DFT results

We ran SevenNet-0 (machine-learned potential) on Hf4NO (P2_1/c, no. 14) (remark: without LO-TO splitting) and found that its highest phonon wavenumber at q = 0 (without LO–TO splitting) is 471 cm-1.
When a bromine substitutional on oxygen (site 2 of 5) in Li4MoO5 (P-1, no. 2) (1 out of 20) is calculated with DFT-r2SCAN, the lattice constant a is 5.087 Å, the lattice parameter b is 5.204 Å, the c-axis length is 8.197 Å, the average nearest-neighbor distance at the 6-coordinate dopant site is 2.496 Å and the ΔV/V (per-atom volumes) is 10.11 %.
We ran HSE06+D3(BJ) on Pt2S2SeTe (Cm, no. 8) and found that its mean density of states in a window of roughly ±0.4 eV centred on EF is 0.096 states/eV per atom.
We ran DFT-r2SCAN on a neutral titanium-on-niobium antisite defect in HfTi2NbN4 (P4mm, no. 99) (32-atom host supercell) and found that its average displacement of first-nearest-neighbor atoms away from the defect site is -0.051 Å and its largest atomic shift in the host crystal is 0.058 Å.